Calculated properties

a film of MgB2(0001) on Ru(0001) was studied in r2SCAN+rVV10, where its work of separation equals 5.54 J/m², its shortest distance across equals 2.06 Å and its contact potential equals 0.645 eV.
In2Se3-oct on GeH was studied in r2SCAN+rVV10 with HSE06 band edges (remark: unreliable, as it has next to no gap), where its electron barrier from the lower sheet into the upper equals -1.74 eV.
Within r2SCAN+rVV10 with HSE06 band edges, MoSeS/PbI2 bilayer (remark: this method failed a lab check: barrier for holes) is found to have a hole barrier from the lower sheet into the upper of -0.505 eV.
Within r2SCAN+rVV10 with HSE06 band edges, CaO(100)/Ta2O5(100) is found to have a valence offset (film less substrate) of 1.06 eV and a conduction offset (film less substrate) of 1.68 eV.
Within r2SCAN+rVV10, Nb6FeAl [Pm-3] is found to have an energy of formation of -0.11 eV per atom.
As2BaP [C2/m, No. 12] was studied in HSE06, where its theoretical least direct gap equals 1.49 eV and its theoretical band gap with spin-orbit coupling equals 0.95 eV.
Within r2SCAN+rVV10, a film of Cu(111) on NbRu(110) is found to have a work of separation of 3.86 J/m², a shortest distance across of 2.53 Å and a contact potential of 0.455 eV.
SnZn2Zr [P4/mmm, No. 123] was studied in r2SCAN, where its shear modulus equals 63 GPa and its Young's modulus equals 157 GPa.
LaOI on PtO2 was studied in r2SCAN+rVV10, where its binding energy equals 13.1 meV/Å², its spacing equals 3.19 Å and its interface dipole equals -0.138 eV.
Within r2SCAN+rVV10, PbBi2Te4/MoS2 bilayer is found to have a binding energy of 15.5 meV/Å², a spacing of 3.48 Å and an interface dipole of -0.0981 eV.
F-43m ZnSe(100) on I-42d MgGeP2(001) was studied in r2SCAN+rVV10 with HSE06 band edges, where its valence offset (film less substrate) equals 0.131 eV and its conduction offset (film less substrate) equals 0.387 eV.
Within HSE06 with spin–orbit coupling, the interface of AlSb0.5625As0.4375 with InP on InP(001) is found to have an electron barrier from the first layer into the second of -0.611 eV, a hole barrier from the first layer into the second of 0.515 eV, a theoretical first layer's gap of 1.48 eV and a theoretical second layer's gap of 1.38 eV.
Within r2SCAN+rVV10 with HSE06 band edges, GdGaO3(001)/Si(100), lattice match 3 (remark: 4f levels left out) is found to have a valence offset (film less substrate) of -3.52 eV and a conduction offset (film less substrate) of 1.18 eV.
Within r2SCAN+rVV10, a film of Li(110) on ZnWO4(010) is found to have a shortest distance across of 1.81 Å and an interface dipole of -0.916 eV.
a film of CoGa(110) on NdS2(010) was studied in r2SCAN+rVV10, where its shortest distance across equals 2.26 Å and its interface dipole equals 1.23 eV.
SnSe2/WSeS bilayer was studied in HSE06 with r2SCAN's spin-orbit shift, where its theoretical lower sheet's gap equals 1.90 eV and its theoretical upper sheet's gap equals 1.45 eV.